DFT-r2SCAN predicts that SrYScHf2N5 (R3m) has an enthalpy of formation of -1.88 eV atom⁻¹. DFT-r2SCAN gives Ti3Os2Cd2 (I4/mmm) a density ρ of 10.59 g/cm3, a signed distance to the hull of all other phases (positive above) of 60 meV per atom, a cohesive energy E_c of 5.03 eV atom⁻¹ and a density of states at the Fermi level of 0.59 per eV per atom. r²SCAN+rVV10 gives ordered Mg0.2Hg0.8Se0.1S0.9 (P-4m2) a density ρ of 6.64 g/cm3, a signed distance to the hull of all other phases (positive above) of 49 meV per atom and a cohesive energy E_c of 2.48 eV atom⁻¹. r²SCAN+rVV10 gives a neutral silver vacancy in Ag2Te2S (C2/m) (Ag-rich limit) an E_f of 0.23 eV.